Computed values

Compound  Symmetry  System  Functional  Remark  Result
BaCu<sub>2</sub>GeS<sub>4</sub>  #152  pressure: 3 GPa  DFT-PBEsol  doubtful  static relative permittivity 11.2
Ni<sub>3</sub>S  #63  (001) plane strained biaxially by +1.5%  DFT-PBEsol  -  softest optical mode frequency at q = 0 (negative if unstable) 73.77 cm⁻¹
InGa2AlP3Sb  Cm  -  DFT-PBEsol  -  formation energy per atom -0.26 eV atom⁻¹
Ca<sub>2</sub>SrHf<sub>2</sub>O<sub>7</sub>  #139  -  DFT-r2SCAN  -  hole effective mass m<sub>h</sub>* harmonically averaged over directions 1.411 mₑ
Hf<sub>2</sub>IrAg  #123  -  DFT-r2SCAN  -  formation energy per atom -0.45 eV atom⁻¹
VP<sub>2</sub>  #12  uniaxial strain ∥ [001]: -0.8%  PET-MAD-S 1.6 (machine-learned potential)  -  mean atomic volume 13.5 Å^3/atom
Ti<sub>2</sub>Pt<sub>2</sub>Ni<sub>2</sub>InAl  #115  pressure: 9 GPa  DFT-PBEsol  -  electronic DOS in a window of about ±0.2 eV centered on the Fermi energy 0.791 states/eV per atom
CoPd<sub>2</sub>Al<sub>3</sub>  #123  -  HISS  doubtful: it relaxed to a cell whose proportions differ from the given one's by over 8%  mean atomic volume 13.6 Å^3/atom